Calculated properties

Q: What does r²SCAN give for sodium cuprate(III) (space group C2/m)?
A: The electron effective mass mn* (density of states) is 2.0 mₑ, the NC (300 K) is 7.3e+19 cm⁻³, the effective mass (holes) is 3.1 mₑ, the mh* (DOS) is 5.5 mₑ, the effective DOS Nv (T = 300 K) is 3.2e+20 cm⁻³ and the E(VB) − E(VB−1) is 0.88 eV.

Task: estimate the r2SCAN+U+rVV10 result for F4 N2 V1 (space group P2/m).
Answer: electron effective mass mn* (density of states) 22 mₑ, NC (300 K) 2.6e+21 cm⁻³, E(next same-spin CB) − E(lowest CB) 0.01 eV, separation between the spin-up and spin-down conduction band minima 0.69 eV, effective mass (holes) 8.7 mₑ and mh* (DOS) 16 mₑ

Q: What does r2SCAN+U give for Ac1 Mn1 O4 (space group I4₁/amd)?
A: The electron effective mass mn* (density of states) is 7.8 mₑ, the NC (300 K) is 5.4e+20 cm⁻³, the E(next same-spin CB) − E(lowest CB) is 0.38 eV, the effective mass (holes) is 2.0 mₑ, the mh* (DOS) is 5.8 mₑ and the effective DOS Nv (T = 300 K) is 3.5e+20 cm⁻³.

Q: What does r2SCAN+rVV10 give for C10H12O4 (space group P21/c)?
A: The electron effective mass mn* (density of states) is 23 mₑ, the NC (300 K) is 2.8e+21 cm⁻³, the energy distance from the lowest conduction band to the next is 0.00 eV, the effective mass (holes) is 9.1 mₑ, the mh* (DOS) is 8.9 mₑ and the effective DOS Nv (T = 300 K) is 6.7e+20 cm⁻³.

Q: What does r2SCAN+rVV10 give for Br5 K1 Rb2 Zn1 (space group I4/mcm)?
A: The electron effective mass mn* (density of states) is 0.39 mₑ, the NC (300 K) is 6e+18 cm⁻³, the energy distance from the lowest conduction band to the next is 1.14 eV, the effective mass (holes) is 4.0 mₑ, the mh* (DOS) is 3.3 mₑ and the effective DOS Nv (T = 300 K) is 1.5e+20 cm⁻³.

Task: estimate the r²SCAN result for Cd1 Mg3 O4 (space group Cmmm).
Answer: electron effective mass mn* (density of states) 0.31 mₑ, NC (300 K) 4.4e+18 cm⁻³, energy distance from the lowest conduction band to the next 3.80 eV, effective mass (holes) 1.3 mₑ, mh* (DOS) 5.0 mₑ and effective DOS Nv (T = 300 K) 2.8e+20 cm⁻³

Q: What does r²SCAN give for Al6 Mg1 O10 (space group Cm)?
A: The electron effective mass mn* (density of states) is 0.79 mₑ, the NC (300 K) is 1.7e+19 cm⁻³, the energy distance from the lowest conduction band to the next is 1.18 eV, the effective mass (holes) is 4.0 mₑ, the mh* (DOS) is 4.8 mₑ and the effective DOS Nv (T = 300 K) is 2.6e+20 cm⁻³.

Q: What does r²SCAN give for Ca1 F4 Rb2 (space group I4/mmm)?
A: The electron effective mass mn* (density of states) is 0.54 mₑ, the NC (300 K) is 9.9e+18 cm⁻³, the energy distance from the lowest conduction band to the next is 2.19 eV, the effective mass (holes) is 16 mₑ, the mh* (DOS) is 25 mₑ and the effective DOS Nv (T = 300 K) is 3.1e+21 cm⁻³.

Q: What does r²SCAN give for Na1 O6 Si2 Y1 (space group C2/c)?
A: The electron effective mass mn* (density of states) is 0.49 mₑ, the NC (300 K) is 8.6e+18 cm⁻³, the energy distance from the lowest conduction band to the next is 0.42 eV, the effective mass (holes) is 5.5 mₑ, the mh* (DOS) is 11 mₑ and the effective DOS Nv (T = 300 K) is 8.9e+20 cm⁻³.

Q: What does r²SCAN give for F6 Fr1 Ir1 (space group C2/m)?
A: The electron effective mass mn* (density of states) is 19 mₑ, the NC (300 K) is 2.1e+21 cm⁻³, the E(next same-spin CB) − E(lowest CB) is 0.00 eV, the effective mass (holes) is 20 mₑ, the mh* (DOS) is 14 mₑ and the effective DOS Nv (T = 300 K) is 1.3e+21 cm⁻³.

Q: What does r2SCAN+rVV10 give for Ba2SnTe4 (space group P21/c)?
A: The electron effective mass mn* (density of states) is 0.76 mₑ, the NC (300 K) is 1.7e+19 cm⁻³, the energy distance from the lowest conduction band to the next is 0.07 eV, the effective mass (holes) is 0.54 mₑ, the mh* (DOS) is 0.77 mₑ and the effective DOS Nv (T = 300 K) is 1.7e+19 cm⁻³.

Task: estimate the r2SCAN+rVV10 result for Li1 Sb1 Se4 Tl2 (space group I4̄).
Answer: electron effective mass mn* (density of states) 1.1 mₑ, NC (300 K) 2.9e+19 cm⁻³, energy distance from the lowest conduction band to the next 1.31 eV, effective mass (holes) 0.79 mₑ, mh* (DOS) 1.2 mₑ and effective DOS Nv (T = 300 K) 3.5e+19 cm⁻³

Q: What does r²SCAN give for CrCmS₃ (space group Pnma)?
A: The electron effective mass mn* (density of states) is 0.56 mₑ, the NC (300 K) is 1e+19 cm⁻³, the E(next same-spin CB) − E(lowest CB) is 0.32 eV, the effective mass (holes) is 0.56 mₑ, the mh* (DOS) is 0.70 mₑ and the effective DOS Nv (T = 300 K) is 1.5e+19 cm⁻³.

Q: What does r2SCAN+U give for Tm2MoSbO8 (space group Cmmm)?
A: The electron effective mass mn* (density of states) is 3.7 mₑ, the NC (300 K) is 1.8e+20 cm⁻³, the E(next same-spin CB) − E(lowest CB) is 0.11 eV, the effective mass (holes) is 2.3 mₑ, the mh* (DOS) is 2.2 mₑ and the effective DOS Nv (T = 300 K) is 8.5e+19 cm⁻³.

Q: What does r2SCAN+U give for Ag1 Co1 F6 Sr1 (space group P4₂nm)?
A: The electron effective mass mn* (density of states) is 28 mₑ, the NC (300 K) is 3.7e+21 cm⁻³, the E(next same-spin CB) − E(lowest CB) is 0.00 eV, the effective mass (holes) is 6.1 mₑ, the mh* (DOS) is 12 mₑ and the effective DOS Nv (T = 300 K) is 1e+21 cm⁻³.

Task: estimate the r²SCAN result for Cu2 S1 Se1 Te1 Zr1 (space group C2/m).
Answer: electron effective mass mn* (density of states) 0.79 mₑ, NC (300 K) 1.8e+19 cm⁻³, energy distance from the lowest conduction band to the next 0.42 eV, effective mass (holes) 0.27 mₑ, mh* (DOS) 0.57 mₑ and effective DOS Nv (T = 300 K) 1.1e+19 cm⁻³